Li2TiF6 in P42/mnm, on the lattice of Li2MnF6 by PET-OMat-S+D3(BJ) (machine-learned potential) -> Voigt–Reuss–Hill shear modulus 33.35 GPa, Hill-averaged Young's modulus 85.59 GPa, elastic constant C11 97.84 GPa, elastic constant C12 64.25 GPa, elastic constant C13 38.28 GPa, elastic constant C33 115.0 GPa